Simulation summary

Calculations on Ni(dmap)2 adsorbed on Ni/Si-terminated NiSi(111) (dmap: 1-dimethylamino-2-propoxide) with optB88-vdW//rev-vdW-DF2 (remark: the same calculation in rev-vdW-DF2 missed its lab check; some starts fell apart, so it may be short-lived) yield an adsorbate binding energy (negative = attractive) of -2.79 eV and a formation energy relative to Ni(s), CH4(g), H2O(g), NH3(g) and H2(g) of 6.77 eV.
With RPBE//rev-vdW-DF2, we obtain for Hacac adsorbed on Mo(321) (Hacac: acetylacetone (enol)) (remark: the same calculation in rev-vdW-DF2 missed its lab check) an adsorbate binding energy (negative = attractive) of -1.40 eV and a reaction energy to form it from the gases CH4, H2O and H2 of 4.71 eV.